DFT results

oxygen vacancy close to the interface between amorphous Al2O3 and (-201) β-Ga2O3, 3.1 Å into the amorphous Al2O3 from interface 1, total charge +2, reaction: H in the O vacancy + H on a nearby anion → the vacancy + H2; DFT-r2SCAN (remark: one path at one site in one model; not checked against measurements); ΔE‡ (forward): 0.13 eV; reverse barrier: 0.27 eV; EFS − EIS: -0.14 eV
CsCl-type IrAl(110) / one sheet of graphene / CsCl-type IrAl(110) junction, listed from the bottom up, matched at 4:10:4 surface cells, strained by up to 1.4%, each crystal's close-packed rows turned from the last one's by 6° then 6°, taking the sheet's zigzag rows; rev-vdW-DF2 (remark: the same calculation in r2SCAN missed its lab check; an idealized interface); work of adhesion (between the graphene and the upper IrAl): 0.38 J/m²